Computed values

r²SCAN+rVV10 predicts that the band of the O-H stretch of hydrogen-bonded OH bonded to Si (the 2nd highest in wavenumber of 3 such; one mode per cell) at the reacting site after the step O-H* + Si(nPr)(OMe)3 → O-Si(OMe)3* + C3H8 on α-cristobalite SiO2(101) with 4.9 single silanols per nm² (1.6 nm² cell) (remark: the product may have lower forms) has an average length of the bonds undergoing the stretching vibration of 0.972 Å, a Cartesian spring constant between the bonded atoms along the internuclear axis of 44.3 eV/Å² and a length of the H···O hydrogen bond of 1.86 Å.